Computed values

rev-vdW-DF2 run on cyclic C(CHCH2)CHCHCHCH adsorbed on Al-terminated NiAl(100) (remark: this method missed its lab check) finished: ΔE_form (ref. CH4(g) and H2(g)) = 5.05 eV
rev-vdW-DF2 run on cyclic adsorbate cyclo[C(CHCH3)CH(O)CHCHCH] on a Rh(100) slab (remark: this method missed its lab check) finished: ΔE_form with CH4, H2O and H2 gases as the energy reference = 5.57 eV
optB88-vdW//rev-vdW-DF2 run on CHCCCHC on Ir(100) (remark: the same calculation in rev-vdW-DF2 missed its lab check) finished: ΔE_form (ref. CH4(g) and H2(g)) = 5.63 eV